Within r2SCAN shifted to the HSE06 gap, Bi14O16(SO2)(SO4)4 (space group C2) is found to have a theoretical absorption onset relative to the band gap of 0.14 eV, a direct optical absorption onset E_onset at 10 μm⁻¹ of 2.88 eV, an α_direct at λ = 589 nm of 0.00 per μm and an ideal solar cell efficiency η (thickness L = 0.5 μm, direct absorption) of 15.9 %.

Within DFT-r2SCAN, Na2PtF6 (space group P321) is found to have a hole effective mass mh* in the (001) plane of 40 mₑ and a hole effective mass along the c axis of 8.9 mₑ.

Within DFT-r2SCAN, ScSe (space group P-6m2) is found to have an avg. Bader vol. (Sc) of 13.0 Å3 and an avg. Bader vol. (Se) of 28.5 Å3.

Within r2SCAN+rVV10, Sr3Y3MgS8 (space group R-3m) is found to have a Vzz at the Sr nucleus of -3.12 ×10²¹ V/m², an EFG asymmetry (Sr) of 0.53, an absolute value of the nuclear quadrupole coupling constant of strontium of 23.0 MHz, a maximum strontium nuclear quadrupole resonance (NQR) frequency of 3.75 MHz, a Vzz at the Y nucleus of 2.77 ×10²¹ V/m² and an EFG asymmetry (Y) of 0.86.

Ni4PtIn (space group F-43m) was studied in DFT-r2SCAN, where its mean atoms-in-molecules (AIM) charge on Ni equals -0.05 e, its mean atoms-in-molecules (AIM) charge on Pt equals -0.69 e and its mean atoms-in-molecules (AIM) charge on In equals 0.87 e.

BaMg2InSn (space group P4/nmm) was studied in DFT-r2SCAN, where its N(EF) with SOC equals 0.28 per eV per atom.

Within DFT-r2SCAN, Nb2Mn3Ru (space group P63/mmc) is found to have a Mn–Mn nearest-neighbor distance of 2.43 Å, a nearest-neighbour Mn–Ru distance of 2.53 Å and a nearest-neighbour Nb–Mn distance of 2.92 Å.

Within DFT-HSE06, Mn2FeTa6O18 (space group C2/m) is found to have a theoretical VBM–CBM gap of 2.68 eV.